First-principles data

At the RPBE level, a Heusler LiAg2Sn(110) slab shows a ΔE_O (RPBE) of 0.70 eV, a RPBE adsorption energy of CO of -0.28 eV and a relative adsorption energy E_ad(O) − E_ad(CO) at the RPBE level of 0.98 eV.
According to r2SCAN, Zr5Sn3C (space group #193) has a theoretical density of 7.51 g/cm3, an energy relative to competing phases of -21 meV/atom, a crystal binding energy relative to isolated atoms of 5.86 eV atom⁻¹ and a density of states at the Fermi level of 0.64 per eV per atom.
At the r2SCAN level, the (310) surface of Ni7Ga3 (space group C2/m) shows a surface energy of 2.00 J/m².
According to r2SCAN, BaSeF (space group #12) has a theoretical density of 5.28 g/cm3, an energy relative to competing phases of -5 meV/atom and a crystal binding energy relative to isolated atoms of 4.73 eV atom⁻¹.
According to r2SCAN, CaMn2Bi2 (space group #164) has a magnetization M of 0.00 Bohr magnetons per atom.
According to r2SCAN+D4, ZrP2O6F2 (space group P-3m1) has an enthalpy of formation of -2.98 eV atom⁻¹.
According to r2SCAN+rVV10, Y3Bi2Te (space group #71) has an elongation ratio of the Wulff shape of 1.01, a flatness of the equilibrium crystal shape of 1.005, a largest {hkl} Wulff area fraction of 65 %, an area-averaged γ of the equilibrium crystal shape (ECS) of 0.66 J/m², a formation energy of a 5 nm nanoparticle of -1.122 eV atom⁻¹ and a Wulff shape sphericity Ψ of 0.81.
At the r2SCAN level, DyMn2SiC (space group #63) (remark: 4f moments left out) shows a net magnetization per magnetic atom after relaxation of the spin directions of 0.00 μB and a net magnetization μ₀M with unconstrained spin directions of 0.00 T.
At the r2SCAN level, Pt32Be (space group #221) (nonmagnetic calculation) shows a theoretical density of 20.77 g/cm3, a crystal binding energy relative to isolated atoms of 5.63 eV atom⁻¹ and a density of states at the Fermi level of 1.739 per eV per atom.
At the a search for surface states (r2SCAN) level, CdIn4As4Se (space group #160) (remark: may differ on a face or cut of like energy) shows a calculated E_g(surface, semilocal) of 0.02 eV.
According to r2SCAN, Ca4Cu3Si (space group #25) has a volume per atom of 24.0 Å^3/atom.
According to RPA, on RPBE's structures, a ScNb3C4(201) slab (space group #65) (sites: 1) has a hydrogen adsorption energy in the random phase approximation of -0.13 eV, a chlorine adsorption energy in the random phase approximation of -0.79 eV and an adsorption energy difference (H minus Cl) in the random phase approximation of 0.66 eV.